Calculated properties

## TiO2 [Pnma]
DFT-r2SCAN results
ΔHf: -3.29 eV atom⁻¹
expt.: TiO2 (phase not stated): formation enthalpy -944.7 kJ/mol (298 K)

## FrH₄I₃ [C2/m]
DFT-r2SCAN results
r2SCAN band gap without spin-orbit coupling: 1.85 eV

## RaSn(BO₃)₂ [R3̄]
DFT-r2SCAN results
n(Sn 5s) per atom summed over filled states: 0.6
centre of gravity of the occupied Sn 5s states with respect to the top of the valence band: -7.38 eV
n(Sn 5p) per atom summed over filled states: 1.0
centre of gravity of the occupied Sn 5p states with respect to the top of the valence band: -4.81 eV
n(B 2p) per atom summed over filled states: 1.0
centre of gravity of the occupied B 2p states with respect to the top of the valence band: -4.11 eV

## Au2S [P4/nmm]
r2SCAN+rVV10 results
L* (CIELAB colour): 63
CIELAB a*: 4
colour coordinate b*: -1
C* (CIELAB color): 4

## MnMo2Se4S2 [Cc]
r2SCAN+rVV10 results
maximum integrated spin magnetization within an atomic sphere: 2.92 Bohr magnetons

## CaScCo₄ [F4̄3m]
DFT-r2SCAN results
ΔHf: -0.01 eV atom⁻¹

## RbBa3SbO6 [R-3c]
r2SCAN shifted to the HSE06 gap results
energy at which direct absorption first reaches 1 per micrometre: 4.48 eV
theoretical blueshift of the absorption onset from the bandgap: 0.21 eV
energy at which direct absorption first reaches 10 per micrometre: 5.39 eV
direct-transition absorption coefficient α(589 nm): 0.00 per μm
maximum theoretical PV efficiency for a 0.5-micrometer-thick absorber (direct absorption only): 0.0 %

## ordered K₀.₅Na₀.₅O₂ [P2/c]
DFT-r2SCAN results
mean atoms-in-molecules (AIM) basin volume for K: 18.9 Å³
mean atoms-in-molecules (AIM) basin volume for Na: 8.6 Å³
mean atoms-in-molecules (AIM) basin volume for O: 16.2 Å³

## WNi2Zn [P4/mmm]
DFT-r2SCAN results
bare intraband plasma frequency ħω_p: 5.61 eV
minimum unscreened ħω_p over polarizations: 4.58 eV
lowest plasmon energy: 15.82 eV
LSPR quality factor −ε′/ε″ (λ = 633 nm): 0.25
percentage of solar radiation absorbed by an opaque slab: 38 %
visible transmittance T_vis at a film thickness of 10 nm: 24 %

## Tm2NiAs2 [P63/mmc]
DFT-r2SCAN results
reflectance at a wavelength of 450 nm: 39 %
reflectance at a wavelength of 550 nm: 41 %
reflectance at a wavelength of 633 nm: 39 %
reflectance at a wavelength of 650 nm: 38 %

## C₁₁H₁₂NO₅P [P2₁]
r2SCAN+rVV10 shifted to the HSE06 gap results
n(0): 1.68
electronic part of the relative permittivity (εel): 2.84
real part of the complex refractive index at 589 nm: 1.71
birefringence in the long-wavelength limit: 0.187
optical anisotropy Δn (589 nm): 0.203
reciprocal dispersive power: 34

## ordered Cs₂Ga₂.₅Al₀.₅ [C2]
DFT-HSE06 results
theoretical band-gap energy: 0.56 eV

## ordered Hf₀.₀₆₂₅Zr₀.₈₇₅Ti₀.₀₆₂₅ [Amm2]
DFT-r2SCAN results
Zr–Ti nearest-neighbor distance: 2.95 angstrom
closest Zr–Zr contact distance: 3.08 angstrom
Hf–Zr nearest-neighbor distance: 3.11 angstrom

## Cu₅Zn₂Ge [I4/mmm]
DFT-r2SCAN results
width of the photon-energy range with hyperbolic dispersion: 0.00 eV
avg. Im ε_inter for λ from 800 to 2500 nm: 25

## V₃Ru [Fm3̄m]
DFT-r2SCAN results
ε″ (interband, 3 eV): 26
ε″ (interband, 5 eV): 12

## aravaipaite (Pb₃AlF₉·H₂O) [P1̄]
DFT-r2SCAN results
bulk modulus B0: 56 GPa